According to optB88-vdW, the (100) surface of orthorhombic PtSi in Pnma (8.4 Å film) (remark: doubtful) has an electronic DOS in a window of about ±0.2 eV centered on the Fermi energy of 0.337 states/eV per atom.